First-principles data

compound  space group  functional  average volume per atom [A^3/atom]
SbAsSe4  Cm  rev-vdW-DF2  26.0
AlWTa2  P4/mmm  PET-MAD-S 1.6 (machine-learned potential)  16.7
Sr3Al2Ge4  C2/m  PBEsol  23.9
Zr5HfO6  P-62m  SCAN+rVV10  12.7